crystal	space group	functional	V/N [Å³ per atom]
B1 In1 N1 P1	No. 38	r2SCAN+rVV10	16.9
NbTiCSi	P4/mmm	MACE-MPA-0 (machine-learned potential)	13.5